DFT results

monoclinic ordered Zr₀.₄Ti₀.₆ (Cm), neutral Zr_Ti defect (site 4 of 6), 30-atom cell, Ti-rich by MACE-MPA-0 (machine-learned potential) → defect formation energy -0.1 eV
ZnCdTe2 (R3m), neutral Te vacancy (next to 1 Cd and 3 Zn), 28-atom cell, from the pure elements by PET-OMat-S (machine-learned potential) → defect formation energy 2.5 eV
rhombohedral AlBN₂ (R3m), (112̄0)-oriented surface, 8.5 Å film by HSE06@PBE → calculated smallest direct gap 3.886 eV
tetragonal ScGaAlN₃ (I4mm), Sn_Al defect, under -2% of biaxial strain in the (001) plane, 1 in 5 by PBEsol → substitution energy 4.2 eV
MoVS4 (P-6m2), P substituting for S (next to 3 Mo), 1 in 16 by LDA → density of states within about 0.4 eV of the Fermi level 0.460 states/eV per atom, spin polarisation near the Fermi level -11.63 %, net spin moment of the cell 2.119 μB, largest spin moment on one atom 0.614 μB
trigonal ordered Si₀.₅Sn₀.₅ (P3m1), Ga_Si defect (next to 1 Si and 3 Sn), 1 in 12 by PBEsol → substitution energy -0.1 eV
orthorhombic Si₈CGe₇ (Amm2) by GFN1-xTB (tight binding) → density of states within about 0.4 eV of the Fermi level 0.084 states/eV per atom
MnP-type NiSi (Pnma), (001) surface, 8.3 Å film by PBEsol → work function 4.5 eV; vs lab value: NiSi (Pnma): work function = 4.82 eV